{"formula": "orthorhombic BiGaO₄", "sg": "Cmmm", "case": "Cl at the O position (Cl_O) (next to 1 Bi and 2 Ga), 1/16 substitution", "xc": "PBEsol", "theoretical widest band gap in the vicinity of the Fermi level [eV]": 1.645, "theoretical energy gap between occupied and unoccupied states [eV]": 0.000}
{"formula": "monoclinic MoTa₇", "sg": "P2/m", "xc": "PBEsol", "DOS near E_F (about ±0.4 eV) [states/eV per atom]": 1.203}
{"formula": "orthorhombic AlCo₈Nb₂Ti", "sg": "Fmm2", "xc": "SevenNet-0 (machine-learned potential)", "mean atomic volume [Å³/atom]": 12.3}
{"formula": "triclinic Si₆CGe₅", "sg": "P1", "case": "neutral antisite C on the Ge sublattice (C_Ge) (site 3 of 3), 36-atom supercell, elemental reference states", "xc": "r2SCAN+rVV10", "remark": "doubtful: the cell isn't fully relaxed", "energy of formation [eV]": 1.12}
{"formula": "BaLa2Pt", "sg": "R-3m", "xc": "HSE06", "remark": "doubtful: it includes the strain energy of another functional's geometry", "formation energy per atom [eV atom⁻¹]": -0.60}
{"formula": "orthorhombic Al₂Ga₂PAs₃", "sg": "Pmm2", "case": "neutral H interstitial (Hᵢ), simulation box of 32 atoms", "xc": "HSEsol", "theoretical widest band gap in the vicinity of the Fermi level [eV]": 1.175, "theoretical energy gap between occupied and unoccupied states [eV]": 0.000}
{"formula": "MgZnSe2", "sg": "I-42d", "case": "(110) surface, 8.2 Å film", "xc": "r2SCAN", "VBM depth below vacuum [eV]": 6.28}
{"formula": "YCu4As2", "sg": "P42/mnm", "xc": "PET-OMAD-S (machine-learned potential)", "formation energy per atom [eV atom⁻¹]": -0.46}
{"formula": "(100) orthorhombic Zn₄CdS₅ surface", "sg": "Imm2", "case": "slab thickness = 7.7 Å", "xc": "LDA", "EA [eV]": 4.21}
{"formula": "PtNb", "case": "thin film exposing the (100) face, t ≈ 9 Å, outermost Nb atoms replaced with Ta", "xc": "r2SCAN", "theoretical energy band gap [eV]": 0.00}
{"formula": "orthorhombic ZrGe", "sg": "Cmcm", "xc": "r2SCAN", "DOS near E_F (about ±0.2 eV) [states/eV per atom]": 0.335, "average band velocity magnitude at E_F [10⁵ m/s]": 4.075}
{"formula": "trigonal SiBiTe₃", "sg": "P3̄1m", "case": "free-standing 2D crystal, number of layers: 1", "xc": "r2SCAN+D3(BJ)", "cleaving energy [J/m^2]": 0.27}
{"formula": "(010) orthorhombic Ga₂Nb₃Ti surface", "sg": "Cmmm", "case": "slab thickness = 13.0 Å", "xc": "HSE06", "DOS near E_F (about ±0.2 eV) [states/eV per atom]": 0.717}
{"formula": "monoclinic Ir₃Ru₃V₂", "sg": "Pm", "case": "neutral antisite Ru on the vanadium sublattice (Ru_V) (site 1 of 2), 32-atom supercell, elemental reference states", "xc": "SevenNet-l3i5 (machine-learned potential)", "energy of formation [eV]": 0.91}
{"formula": "(110) MnP-type SnPd surface", "case": "slab thickness = 8.3 Å", "xc": "PET-MAD-S 1.6 (machine-learned potential)", "surface energy σ [J/m^2]": 1.14}
{"formula": "(112̄0) rhombohedral Cu₄Ag₂Ni surface", "sg": "R3m", "case": "slab thickness = 6.6 Å", "xc": "r2SCAN", "mean nearest-neighbour (NN) spacing [Å]": 2.467, "slab thickness between the outermost nuclei [Å]": 5.939, "shortest interatomic distance [Å]": 2.300}
{"formula": "tetragonal AlNi₆Mn", "sg": "P4/mmm", "xc": "r2SCAN", "DOS near E_F (about ±0.4 eV) [states/eV per atom]": 0.630, "spin polarization P close to the Fermi level [%]": -35.47, "maximum local spin moment [μ_B]": 3.600}
{"formula": "orthorhombic VMoSe₄", "sg": "Pmma", "case": "Cl at the Se position (Cl_Se) (next to 1 Mo and 2 V), 1/16 substitution", "xc": "r2SCAN", "DOS near E_F (about ±0.4 eV) [states/eV per atom]": 0.311, "spin polarization P close to the Fermi level [%]": -29.80, "cell spin magnetic moment [μ_B]": 2.551, "maximum local spin moment [μ_B]": 0.853}
{"formula": "triclinic Re₂SSe₃", "sg": "P1̄", "case": "free-standing 2D crystal, N = 2 layers", "xc": "HSE06+D3", "VBM depth below vacuum [eV]": 5.79}
{"formula": "SnGe2Si5", "sg": "P3m1", "case": "P substituting for Si (site 4 of 10), 1 in 30", "xc": "PBEsol", "substitutional energy [eV]": 0.26}
{"formula": "tetragonal Y₄SiSe₃", "sg": "I4/mmm", "case": "neutral antisite Si on the Se sublattice (Si_Se) (site 2 of 2), simulation box of 32 atoms", "xc": "AM05", "DOS near E_F (about ±0.4 eV) [states/eV per atom]": 0.302}
{"formula": "Cd3ZnSe2Te2", "sg": "Pm", "case": "Al substituting for Cd (site 2 of 3), 1 in 12", "xc": "PBEsol", "substitutional energy [eV]": 0.69}
{"formula": "orthorhombic Cu₅Pd₅Y₂", "sg": "Pmmm", "case": "Zr at the Y position (Zr_Y) (18-fold site), 1/4 substitution", "xc": "mBEEF", "DOS near E_F (about ±0.4 eV) [states/eV per atom]": 0.381}
{"formula": "tetragonal SnGa₇Ba₂", "sg": "P4̄m2", "case": "neutral Ga monovacancy (V_Ga) (site 3 of 5), simulation box of 30 atoms", "xc": "r2SCAN", "mean radial shift ⟨Δr⟩ of the defect's first neighbours (negative if inward) [Å]": 0.166, "maximum displacement of a host atom from its unrelaxed position [Å]": 0.195}